With BLYP, we obtain for CsCl-type RhAl a density of states within about 0.2 eV of the Fermi level of 0.341 states/eV per atom, a mean Fermi velocity of 4.871 10⁵ m/s, a shear modulus (Hill average) of 72.68 GPa, a Young's modulus (Hill average) of 190.4 GPa, an elastic constant C11 of 244.5 GPa and an elastic constant C12 of 128.3 GPa.
Calculations on rhombohedral MoMnTaP₃ [#146] (lattice fixed to that of TaWMoP₃) with PBE yield a density of states within about 0.2 eV of the Fermi level of 0.692 states/eV per atom, a spin polarisation near the Fermi level of 26.29 %, a largest spin moment on one atom of 2.313 μB, a Drude plasma energy (mean over directions) of 2.682 eV, a Drude plasma energy (in the basal plane) of 2.501 eV and a Drude plasma energy (along c) of 3.011 eV.
With revPBE, we obtain for orthorhombic BiAlAg₆ [#25] a density of states within about 0.2 eV of the Fermi level of 0.283 states/eV per atom.
With LDA, we obtain for NiInSn [Cm] (on the lattice of AuInSn) (remark: doubtful) a density of states within about 0.2 eV of the Fermi level of 0.514 states/eV per atom.
With PBE, we obtain for D022 titanium trialuminide (-2.4% uniaxial deformation along [110]) a density of states within about 0.2 eV of the Fermi level of 0.415 states/eV per atom, a mean Fermi velocity of 4.803 10⁵ m/s, an energy relative to the unstrained cell of 8.053 meV/atom and a uniaxial stress, positive in tension of -6.798 GPa.
Calculations on trigonal Pt₃TeSe₅ [#156] with PBE+D3(BJ) (remark: doubtful: the average over energy may be far from the value at the Fermi level itself, and can even change the other way) yield a density of states within about 0.2 eV of the Fermi level of 0.290 states/eV per atom.
Calculations on tetragonal SnFeSr₂O₆ [#123] with r²SCAN (remark: doubtful) yield a density of states within about 0.2 eV of the Fermi level of 0.075 states/eV per atom and a spin polarisation near the Fermi level of 41.30 %.
Calculations on trigonal Ta₂GeSn [#156] with WC yield a density of states within about 0.2 eV of the Fermi level of 1.326 states/eV per atom and a mean Fermi velocity of 3.164 10⁵ m/s.
Calculations on monoclinic Al₅CuPt₂ [#6] (biaxially strained by +3% in the (010) plane, cell otherwise fixed) with PBE yield a density of states within about 0.2 eV of the Fermi level of 0.303 states/eV per atom.
With PBEsol, we obtain for TaRuCoAl [P4mm] (+1.5% biaxial strain in the (001) plane, other dimensions held) a density of states within about 0.2 eV of the Fermi level of 0.534 states/eV per atom, a mean Fermi velocity of 3.236 10⁵ m/s, an energy relative to the unstrained cell of 9.659 meV/atom and a mean in-plane stress, positive in tension of 7.292 GPa.
Calculations on rock-salt TaC [Fm-3m] with r²SCAN yield a density of states within about 0.2 eV of the Fermi level of 0.305 states/eV per atom and a mean Fermi velocity of 9.978 10⁵ m/s.
When unstrained FeNi3 (Pm-3m) is measured, the ordered moment is 3 μB (for Fe, ordered alloy, approximate value, neutron scattering). With r²SCAN, we obtain for awaruite (FeNi₃) (lattice fixed to that of Ni₃Al) a density of states within about 0.2 eV of the Fermi level of 0.600 states/eV per atom, a spin polarisation near the Fermi level of -56.32 % and a largest spin moment on one atom of 3.172 μB.